- LiSiB$_{6}$ (space group Cmce): r2SCAN+rVV10 with the gap of HSE06, with independent particles highest principal long-wave refractive index 2.80, energy of the single oscillator that stands for its dispersion 6.1 eV
- Bi$_{2}$Hg$_{4}$TaCl$_{2}$F$_{10}$ (space group P1): a learned potential, on a structure that the potential relaxed and DFT didn't volume by a learned potential, on a structure that it relaxed and DFT didn't 21.08 Å³ per atom, formation energy by a learned potential, on a structure that it relaxed and DFT didn't -1.980 eV per atom, energy above rivals by a learned potential, on a structure that it relaxed and DFT didn't 49 meV per atom
- HfTiSn$_{2}$O$_{6}$ (space group R3): r²SCAN magnetic moment 0.00 μB/atom
- NaSrAlTiO$_{5}$ (space group C2): r²SCAN shear modulus 57 GPa, Young's modulus 147 GPa
- SnGe$_{4}$Si$_{2}$ (space group P$\bar{1}$): HSE computed least direct gap 1.02 eV
- MgHfSb$_{2}$O$_{8}$(100) slab (space group Cmmm): r²SCAN surface energy 0.84 J/m2
- Na$_{4}$ZnGa$_{12}$P$_{10}$(211) slab (space group I$\bar{4}$3m): r²SCAN (remark: may be polar) surface energy 0.78 J/m2
- LiCaO (space group P4/nmm): r²SCAN formation energy -2.08 eV/atom
- ScWB$_{4}$ (space group Pbam), temperature: 300: Boltzmann equation in PET-OMat, on a structure that the potential relaxed and DFT didn't mean lattice thermal conductivity at 300 K by the Boltzmann equation in a learned potential 23.63 W/(m K), mean lattice thermal conductivity with one isotope of each element at 300 K by the Boltzmann equation in a learned potential 24.73 W/(m K), mean width of the phonons, as a share of their frequency, at 300 K by the Boltzmann equation in a learned potential 0.49 %, share of the lattice thermal conductivity that is tunnelling between modes at 300 K by the Boltzmann equation in a learned potential 1.00 %, share of the heat-carrying phonons' scattering that is by four-phonon collisions at 300 K by the Boltzmann equation in a learned potential 1.9 %, free path beyond which half of the heat is carried at 300 K by the Boltzmann equation in a learned potential 149.7 nm
- NaNpSbO6 (space group P312): r²SCAN volume 14.3 Å³/atom
- Li$_{2}$BiSbS$_{4}$ (space group R$\bar{3}$m): r2SCAN+rVV10 formation energy -0.81 eV/atom
- SnSb$_{4}$As$_{3}$ (space group R3m): r²SCAN density 6.21 g/cm³, cohesive energy 2.75 eV/atom, states at Fermi level 0.242 per eV per atom